DFT results

Crystal	System	Method	Remark	dTS(H–F) of the bond formed in the reaction [Å]	dTS(W–O) of the bond formed in the reaction [Å]	O–H separation at the saddle point for the bond that breaks [Å]	W–F separation at the saddle point for the bond that breaks [Å]	TS imaginary frequency (lower bound) [cm-1]	Zero-point energy difference between the transition state and the separated reactants [eV]
methylated amorphous SiO2 (a model of SiOCH), with 2.8 Si-CH3 and 1.4 OH per nm²	reaction O-H* + WF6 → O-WF5* + HF, 1.45 nm² cell	r2SCAN+rVV10	one patch of a glass that a learned potential made; the slab may have a lower form	1.06	2.02	1.31	2.22	253	-0.02